Computed values

Within r2SCAN, an O atom (bonded to 1 In and 3 Ga; to 1 In and 2 Ga without the defect; 3.63 Å from the defect) at an O vacancy (charge +2; the missing O was bonded to 1 In, 1 Ga and 2 Zn; nearest metals Zn at 2.2 Å, Zn at 2.4 Å, In at 2.4 Å, Ga at 3.0 Å and In at 3.6 Å) in amorphous InGaZnO₄ (remark: not checked against measurements; a learned potential made the glass; includes a lasting rearrangement of the glass; without the cell's charged background, about 0.2 eV higher per unit of positive charge; with the core hole its sign may differ) is found to have an O 1s binding energy shift in the initial-state approximation, relative to the O mean in the pristine film of 0.01 eV and a ΔE_B(O 1s, initial state) with respect to the same site in the defect-free cell of 0.17 eV.